DFT results

We ran DFT-PBEsol on a perfect crystal of L12 Al3Sc (mode I loading normal to (111) at 0 K, fixed cross-section, no shear, slip suppressed by the minimum cell size, tension positive) and found that its normal stress (at 30% strain) is 15.6 GPa.